Computed values

a-GaZnO (Ga:Zn = 5:1), Zn atom (bonded to 5 O and 1 H; to 6 O without the defect; 2.05 Å from the defect) at interstitial H (charge -1; as H on metal; nearest metals Ga at 1.6 Å, Zn at 2.0 Å, Ga at 3.1 Å, Zn at 3.1 Å and Zn at 3.2 Å)
functional: DFT-r2SCAN
remark: not checked against measurements; a learned potential made the glass; usually not the lowest form at this charge; includes a lasting rearrangement of the glass; without the cell's charged background, about 0.2 eV higher per unit of positive charge; with the core hole its sign may differ
initial-state chemical shift of the Zn 1s binding energy from its mean in the defect-free film: 0.13 eV
initial-state Zn 1s core-level binding energy shift relative to the same atom in the defect-free structure: 0.14 eV

amorphous In-Zn oxide (In:Zn = 2:1), Zn atom (neighbours O at 1.92, 1.94 and 2.02 Å; H at 1.62 Å; nearest metal Zn at 2.61 Å; 1.62 Å from the defect) at interstitial H (charge -1; as H on metal; nearest metals Zn at 1.6 Å, Zn at 1.7 Å, In at 2.9 Å, In at 3.3 Å and Zn at 3.6 Å)
functional: DFT-r2SCAN
remark: not checked against measurements; a learned potential made the glass; usually not the lowest form at this charge; includes a lasting rearrangement of the glass; without the cell's charged background, about 0.2 eV higher per unit of positive charge; with the core hole its sign may differ
initial-state chemical shift of the Zn 1s binding energy from its mean in the defect-free film: 0.68 eV
initial-state Zn 1s core-level binding energy shift relative to the same atom in the defect-free structure: 0.57 eV

a-GaZnO (Ga:Zn = 1:2), Zn atom (with a share of the trapped electrons; neighbours O at 1.94, 1.98 and 2.00 Å; nearest metal Zn at 2.50 Å; 1.76 Å from the defect) at an O vacancy with one H 3.9 Å away (charge -1; as H on metal; the missing O was bonded to 4 Zn; the metals nearest to the vacant site are Zn at 1.6 Å, Zn at 1.8 Å, Zn at 1.9 Å, Zn at 2.1 Å and Zn at 2.9 Å)
functional: DFT-r2SCAN
remark: not checked against measurements; a learned potential made the glass; it may ionize in a larger cell; metals trap two of the electrons, and in HSE06 such forms are almost never as stable as charge +1; without the cell's charged background, about 0.2 eV higher per unit of positive charge; with the core hole its sign may differ
initial-state chemical shift of the Zn 1s binding energy from its mean in the defect-free film: 0.32 eV
initial-state Zn 1s core-level binding energy shift relative to the same atom in the defect-free structure: 0.78 eV

a-GaZnO (Ga:Zn = 1:5), Zn atom (bonded to 4 O; 3.10 Å from the defect) at an O vacancy with one H 2.3 Å away (charge -1; as H on metal; the missing O was bonded to 2 Ga and 1 Zn; the metals nearest to the vacant site are Ga at 1.6 Å, Ga at 1.8 Å, Zn at 2.5 Å, Zn at 2.9 Å and Zn at 3.3 Å)
functional: DFT-r2SCAN
remark: not checked against measurements; a learned potential made the glass; metals trap two of the electrons, and in HSE06 such forms are almost never as stable as charge +1; without the cell's charged background, about 0.2 eV higher per unit of positive charge; with the core hole its sign may differ
initial-state chemical shift of the Zn 1s binding energy from its mean in the defect-free film: 0.00 eV
initial-state Zn 1s core-level binding energy shift relative to the same atom in the defect-free structure: -0.17 eV

a-InZnO (In:Zn = 1:3), Zn atom (bonded to 5 O; 3.91 Å from the defect) at an O vacancy holding one H (charge -1; as H on metal; the missing O was bonded to 2 In and 2 Zn; nearest metals Zn at 2.1 Å, In at 2.2 Å, In at 2.3 Å, Zn at 2.8 Å and Zn at 3.0 Å)
functional: DFT-r2SCAN
remark: not checked against measurements; a learned potential made the glass; it may ionize in a larger cell; metals trap two of the electrons, and in HSE06 such forms are almost never as stable as charge +1; without the cell's charged background, about 0.2 eV higher per unit of positive charge; with the core hole its sign may differ
initial-state chemical shift of the Zn 1s binding energy from its mean in the defect-free film: 0.02 eV
initial-state Zn 1s core-level binding energy shift relative to the same atom in the defect-free structure: -0.15 eV

a-InZnO (In:Zn = 1:5), Zn atom (bonded to 4 O; 3.56 Å from the defect) at an O vacancy (charge 0; the missing O was bonded to 2 In and 2 Zn; nearest metals Zn at 1.7 Å, In at 1.9 Å, In at 2.3 Å, Zn at 2.3 Å and Zn at 2.9 Å)
functional: DFT-r2SCAN
remark: not checked against measurements; a learned potential made the glass; it may ionize in a larger cell; with the core hole its sign may differ
initial-state chemical shift of the Zn 1s binding energy from its mean in the defect-free film: -0.12 eV
initial-state Zn 1s core-level binding energy shift relative to the same atom in the defect-free structure: -0.05 eV

amorphous multicomponent oxide with In, Ga and Zn cations in a mole ratio of 4:2:3, Zn atom (bonded to 4 O; 2.72 Å from the defect) at an O vacancy (charge +2; the missing O was bonded to 1 In, 1 Ga and 1 Zn; nearest metals In at 2.3 Å, Zn at 2.7 Å, Zn at 2.7 Å, Ga at 3.2 Å and Ga at 3.4 Å)
functional: DFT-r2SCAN
remark: not checked against measurements; a learned potential made the glass; includes a lasting rearrangement of the glass; without the cell's charged background, about 0.2 eV higher per unit of positive charge; with the core hole its sign may differ
initial-state chemical shift of the Zn 1s binding energy from its mean in the defect-free film: 0.56 eV
initial-state Zn 1s core-level binding energy shift relative to the same atom in the defect-free structure: 0.20 eV

amorphous Ga-Zn oxide (Ga:Zn = 1:1), Zn atom (bonded to 4 O; 3.90 Å from the defect) at an O vacancy (charge +2; the missing O was bonded to 2 Ga and 1 Zn; nearest metals Ga at 2.0 Å, Ga at 2.1 Å, Zn at 2.1 Å, Ga at 2.2 Å and Ga at 3.2 Å)
functional: DFT-r2SCAN
remark: not checked against measurements; a learned potential made the glass; includes a lasting rearrangement of the glass; without the cell's charged background, about 0.2 eV higher per unit of positive charge; with the core hole its sign may differ
initial-state chemical shift of the Zn 1s binding energy from its mean in the defect-free film: -0.45 eV
initial-state Zn 1s core-level binding energy shift relative to the same atom in the defect-free structure: -0.30 eV

amorphous multicomponent oxide with In, Ga and Zn cations in a mole ratio of 1:3:6, Zn atom (bonded to 4 O; 2.91 Å from the defect) at an O vacancy holding one H (charge +1; as H on metal; the missing O was bonded to 1 Ga and 3 Zn; nearest metals Zn at 1.8 Å, Zn at 1.8 Å, Zn at 2.7 Å, Zn at 2.9 Å and Ga at 2.9 Å)
functional: DFT-r2SCAN
remark: not checked against measurements; a learned potential made the glass; includes a lasting rearrangement of the glass; without the cell's charged background, about 0.2 eV higher per unit of positive charge; with the core hole its sign may differ
initial-state chemical shift of the Zn 1s binding energy from its mean in the defect-free film: -0.29 eV
initial-state Zn 1s core-level binding energy shift relative to the same atom in the defect-free structure: 0.01 eV

amorphous InGaZnO4 (cooled at 3 K/ps), Zn atom (bonded to 4 O; 3.93 Å from the defect) at an O vacancy holding two H (charge 0; as two H on metals; the missing O was bonded to 2 In and 2 Zn; nearest metals In at 2.0 Å, Zn at 2.0 Å, Zn at 2.2 Å, In at 2.7 Å and Ga at 3.3 Å)
functional: DFT-r2SCAN
remark: not checked against measurements; a learned potential made the glass; with the core hole its sign may differ
initial-state chemical shift of the Zn 1s binding energy from its mean in the defect-free film: 0.03 eV
initial-state Zn 1s core-level binding energy shift relative to the same atom in the defect-free structure: -0.22 eV

amorphous In-Zn oxide (In:Zn = 1:1), Zn atom (bonded to 4 O; 3.88 Å from the defect) at interstitial H (charge -1; as H on metal; nearest metals Zn at 1.6 Å, In at 2.0 Å, In at 2.7 Å, Zn at 2.7 Å and Zn at 2.8 Å)
functional: DFT-r2SCAN
remark: not checked against measurements; a learned potential made the glass; usually not the lowest form at this charge; includes a lasting rearrangement of the glass; without the cell's charged background, about 0.2 eV higher per unit of positive charge; with the core hole its sign may differ
initial-state chemical shift of the Zn 1s binding energy from its mean in the defect-free film: 0.10 eV
initial-state Zn 1s core-level binding energy shift relative to the same atom in the defect-free structure: 0.29 eV

amorphous multicomponent oxide with In, Ga and Zn cations in a mole ratio of 1:1:2, Zn atom (bonded to 5 O; 2.60 Å from the defect) at interstitial H (charge -1; as a hydroxyl; nearest metals Zn at 2.5 Å, Ga at 2.5 Å, Zn at 2.6 Å, Ga at 2.7 Å and Zn at 2.8 Å)
functional: DFT-r2SCAN
remark: not checked against measurements; a learned potential made the glass; metals trap two of the electrons, and in HSE06 such forms are almost never as stable as charge +1; includes a lasting rearrangement of the glass; without the cell's charged background, about 0.2 eV higher per unit of positive charge; with the core hole its sign may differ
initial-state chemical shift of the Zn 1s binding energy from its mean in the defect-free film: -0.22 eV
initial-state Zn 1s core-level binding energy shift relative to the same atom in the defect-free structure: 0.12 eV

amorphous In-Ga-Zn oxide (In:Ga:Zn = 4:1:1), Zn atom (neighbours O at 1.82, 1.90 and 1.92 Å; nearest metal In at 3.01 Å; 2.4 Å from the defect) at an O vacancy (charge +2; the missing O was bonded to 2 In and 1 Zn; nearest metals In at 2.3 Å, Zn at 2.4 Å, In at 2.6 Å, Zn at 2.9 Å and In at 3.1 Å)
functional: DFT-r2SCAN
remark: not checked against measurements; a learned potential made the glass; without the cell's charged background, about 0.2 eV higher per unit of positive charge; with the core hole its sign may differ
initial-state chemical shift of the Zn 1s binding energy from its mean in the defect-free film: 0.82 eV
initial-state Zn 1s core-level binding energy shift relative to the same atom in the defect-free structure: 1.12 eV

amorphous multicomponent oxide with In, Ga and Zn cations in a mole ratio of 3:1:2, Zn atom (bonded to 4 O; to 5 O without the defect; 2.72 Å from the defect) at interstitial H (charge -1; as a hydroxyl; nearest metals In at 2.5 Å, In at 2.6 Å, Zn at 2.6 Å, Zn at 2.7 Å and Zn at 2.7 Å)
functional: DFT-r2SCAN
remark: not checked against measurements; a learned potential made the glass; metals trap two of the electrons, and in HSE06 such forms are almost never as stable as charge +1; includes a lasting rearrangement of the glass; without the cell's charged background, about 0.2 eV higher per unit of positive charge; with the core hole its sign may differ
initial-state chemical shift of the Zn 1s binding energy from its mean in the defect-free film: 0.19 eV
initial-state Zn 1s core-level binding energy shift relative to the same atom in the defect-free structure: 0.54 eV

amorphous In-Ga-Zn oxide (In:Ga:Zn = 5:1:6), Zn atom (bonded to 3 O and 1 H; to 4 O without the defect; 1.92 Å from the defect) at an O vacancy holding two H (charge 0; as two H on metals; the missing O was bonded to 4 Zn; nearest metals Zn at 1.9 Å, Zn at 1.9 Å, Zn at 1.9 Å, Zn at 2.2 Å and Ga at 3.5 Å)
functional: DFT-r2SCAN
remark: not checked against measurements; a learned potential made the glass; with the core hole its sign may differ
initial-state chemical shift of the Zn 1s binding energy from its mean in the defect-free film: 1.11 eV
initial-state Zn 1s core-level binding energy shift relative to the same atom in the defect-free structure: 0.68 eV

a-InZnO (In:Zn = 1:2), Zn atom (bonded to 4 O; 2.42 Å from the defect) at interstitial H (charge -1; as a hydroxyl; nearest metals Zn at 2.4 Å, Zn at 2.4 Å, Zn at 2.4 Å, Zn at 2.4 Å and In at 2.5 Å)
functional: DFT-r2SCAN
remark: not checked against measurements; a learned potential made the glass; it may ionize in a larger cell; metals trap two of the electrons, and in HSE06 such forms are almost never as stable as charge +1; without the cell's charged background, about 0.2 eV higher per unit of positive charge; with the core hole its sign may differ
initial-state chemical shift of the Zn 1s binding energy from its mean in the defect-free film: -0.24 eV
initial-state Zn 1s core-level binding energy shift relative to the same atom in the defect-free structure: 0.19 eV

amorphous multicomponent oxide with In, Ga and Zn cations in a mole ratio of 1:3:2, Zn atom (bonded to 4 O and 1 H; to 4 O without the defect; 1.72 Å from the defect) at interstitial H (charge -1; as H on metal; nearest metals Zn at 1.7 Å, Zn at 1.7 Å, Ga at 2.6 Å, Ga at 3.0 Å and Zn at 3.6 Å)
functional: DFT-r2SCAN
remark: not checked against measurements; a learned potential made the glass; usually not the lowest form at this charge; without the cell's charged background, about 0.2 eV higher per unit of positive charge; with the core hole its sign may differ
initial-state chemical shift of the Zn 1s binding energy from its mean in the defect-free film: -0.06 eV
initial-state Zn 1s core-level binding energy shift relative to the same atom in the defect-free structure: -0.31 eV

a-GaZnO (Ga:Zn = 2:1), Zn atom (bonded to 5 O; to 4 O without the defect; 3.35 Å from the defect) at an O vacancy (charge +2; the missing O was bonded to 3 Ga; nearest metals Ga at 1.7 Å, Ga at 1.9 Å, Ga at 2.5 Å, Ga at 3.3 Å and Zn at 3.3 Å)
functional: DFT-r2SCAN
remark: not checked against measurements; a learned potential made the glass; includes a lasting rearrangement of the glass; without the cell's charged background, about 0.2 eV higher per unit of positive charge; with the core hole its sign may differ
initial-state chemical shift of the Zn 1s binding energy from its mean in the defect-free film: -0.32 eV
initial-state Zn 1s core-level binding energy shift relative to the same atom in the defect-free structure: -0.49 eV